compound; symmetry; system; functional; remark; result
IrAl; Pm-3m; unsupported 0.64-nm-thick nanosheet with (110) faces, made, slab of 3 atomic layers, ordered O adlayer (7.9 atoms/nm²) on the top surface, 300 K, transport along [1-10]; PBEsol + non-self-consistent spin-orbit coupling on rescaled r²SCAN geometries; not checked against measurements; "width-normalised Sharvin conductance G_Sh/W 3.56 G₀/nm; area-normalized ballistic conductance 0.435 ×10¹⁵ S/m²; bulk-normalized ballistic conductance per area 1.42; conductivity relative to bulk at the same constant relaxation time 0.667; ballistic conductance ratio G/G_clean (same crystallographic direction) 0.695"
glassy InGaZnO4; -; "In atom (neighbours O at 2.08, 2.12, 2.21 and 2.23 Å; nearest metal Zn at 2.84 Å; 1.8 Å from the defect) with the most spin in its sphere at an O vacancy (charge +1; the missing O was bonded to 3 In and 1 Zn; nearest metals In at 1.8 Å, Zn at 1.9 Å, In at 2.5 Å, In at 2.6 Å and Ga at 3.5 Å)"; LAK on r²SCAN geometries; "not checked against measurements; a learned potential made the glass; the isotropic part lacks core polarization; this form is never the stable one in HSE06"; "Fermi contact term for ¹¹⁵In 3003 MHz; smallest-magnitude principal value of the ¹¹⁵In hyperfine tensor 2898 MHz; second-strongest principal hyperfine coupling to the indium-115 nucleus 2900 MHz; ¹¹⁵In A-tensor principal value (largest by absolute value) 3210 MHz"
gallium nitride (GaN); -; Ga vacancy (V_Ga), energetically preferred configuration in each charge state; DD-r²SCAN; "the spin is unsure; not checked against measurements"; "(0/-) charge transition level above the VBM 1.70 eV; pressure coefficient of ε(0/-1) − E_V 3 meV/GPa; pressure coefficient of the (0/-1) transition level relative to the conduction band, as depth below the CBM 35 meV/GPa"
amorphous In-Ga-Zn oxide (In:Ga:Zn = 2:3:1); -; "O atom (bonded to 2 Ga and 1 Zn; 3.33 Å from the defect) at an O vacancy (charge +2; the missing O was bonded to 1 In and 2 Ga; nearest metals Ga at 2.2 Å, In at 2.3 Å, Ga at 2.4 Å, Ga at 3.4 Å and Zn at 3.5 Å)"; LAK on r²SCAN geometries; "such values missed their lab check; a learned potential made the glass"; ¹⁷O quadrupole coupling constant (C_Q) 5.13 MHz
amorphous In-Zn-O with In:Zn = 1:1; -; "O atom (bonded to 2 In and 2 Zn; 3.04 Å from the defect) at interstitial H (charge -1; as H on metal; nearest metals In at 1.8 Å, Zn at 2.3 Å, Zn at 2.6 Å, Zn at 2.7 Å and In at 3.2 Å)"; r2SCAN; "such values missed their lab check; a learned potential made the glass; usually not the lowest form at this charge"; "¹⁷O quadrupole coupling constant (C_Q) -1.31 MHz; asymmetry η_Q of the quadrupole coupling tensor 0.26"
breaking of the Ge-O bond in a cluster model of GeO2, GeF3-OGe(OH)3, by HF with H3O⁺ participation in the aqueous phase; -; 1 M pre-complexed etchant, +3 explicit H2O, associative route; ωB97M-V/C-PCM//B3LYP-D4; "this method missed its lab check; the change with temperature is unreliable"; log10 of the Eyring rate constant per bond (s⁻¹) at 80 °C and 1 M preassociated etchant 2.8
TiF4(g) + 4/3 Si3H8(g) → TiSi2(s) + 2 SiF2(g) + 16/3 H2(g); -; -; r²SCAN+rVV10//rev-vdW-DF2; this method missed its lab check, putting depositions too far uphill; "reaction energy (electronic) 1.95 eV; ΔG at 200 °C with each gas at 1 bar -0.96 eV; ΔG at 300 °C with each gas at 1 bar -1.51 eV; ΔG at 400 °C with each gas at 1 bar -2.05 eV"
3C-SiC; F-43m; Mo on Si's site, charge +2; PBEsol; from a small supercell, whose images affect the defect strongly; "nearest-neighbor Mo–C distance (4 C atoms) 1.95 Å; stretching force constant between molybdenum and each of its 4 nearest carbon atoms 16.5 eV/Å²"
gaseous SnH2(OSiMe3); -; name: dihydrido(trimethylsiloxo)tin; ωB97M-V//ωB97X-D3(BJ); not checked against measurements; electron affinity E(optimized neutral) − E(optimized anion) 2.35 eV
S on Zr's site in free-standing monolayer 1T-ZrS2; -; -; r²SCAN+rVV10 + SOC; such values missed their lab check; "(0/2-) charge transition level above the VBM 1.48 eV; (0/2-) charge transition level below the CBM 0.01 eV; vacuum-aligned ε(0/-2) -5.28 eV"
amorphous SiO2 between TiN(001) electrodes with 1.7 more O per nm²; -; "Si atom (bonded to 1 H at 1.58 Å, 4 O at 1.71 to 1.89 Å and 1 N at 1.94 Å; bonded to the added H; 2.1 Å into the amorphous SiO2 from the electrode's outer plane) at interstitial H (2.0 Å into the amorphous SiO2 from the electrode's outer plane) in a stack"; r²SCAN ΔSCF; "atoms' shifts narrowly missed their lab check; one small model of the interface; the oxide's binding energies are probably too high"; Si 2p BE (vs. E_F, calibrated to one measured line) 102.94 eV
gas-phase ligand exchange Ru(C2H5)Cp(CO)2 + Al(CH3)3 → Ru(CH3)Cp(CO)2 + Al(C2H5)(CH3)2; -; -; ωB97X-D3(BJ); -; "entropy change at 298 K and 1 bar from the separated reactants to the singlet activated complex of step 2 of 2 -209.1 J/(mol K); ZPE(TS) − ΣZPE(separated reactants) for step 2 of 2 on the singlet path 9.1 kJ/mol"
H atom loss from gaseous CF3CH2CH3 to form CF3CH2CH2; -; parent molecule: 1,1,1-trifluoropropane; PBE0-D3(BJ)//ωB97X-D3(BJ); not checked against measurements; bond dissociation energy (BDE) at 0 K 4.20 eV
polar orthorhombic (Pca21) ZrO2 with Si on 12.5% of the cation sites, with the dopants filling adjacent cation planes in turn, normal to the polar phase's a axis; -; stress-free, Zr28Si4O64 cell, single domain, axis 1 the long one and 3 along the polarization as counted from fluorite; PBEsol; "not checked against measurements; functionals disagree widely"; "piezoelectric charge constant d33 -3.2 pm/V; d33,f with in-plane substrate clamping, along c -4.11 pm/V"
the gas-phase dissociative electron attachment e⁻ + PdBr → Pd⁻ + Br; -; -; B2GP-PLYP-D3(BJ)//ωB97X-D3(BJ); "not checked against measurements; includes a large, rough spin-orbit shift"; thermochemical threshold at 0 K 1.88 eV
Si-N bond breaking in silicon nitride (modeled by the cluster SiF3-NHSiH3) by an aqueous etchant of HF plus HCl; -; 1 M pre-complexed etchant, +3 explicit H2O, associative route; LC-ωPBE-D3(BJ)/SMD//B3LYP-D4; this method missed its lab check; "G_rel of the reactant complex (RC) at 25 °C, with the infinitely separated reactants set to zero 22.5 kJ/mol; first transition-state free energy referenced to the reactants at infinite separation (silicon–fluorine bond formation, 25 °C) 38.0 kJ/mol; ΔG for forming the first intermediate, an adduct, from the separate reactants at 25 °C 24.1 kJ/mol; G(INT2, adduct) − G(separated reactants) at 25 °C -23.9 kJ/mol; ΔG(TS3) vs. separated reactants (Si–O formation, H transfer, 25 °C) -15.0 kJ/mol; relative Gibbs energy of intermediate 3 (adduct, 25 °C, separated reactants = 0) -46.7 kJ/mol"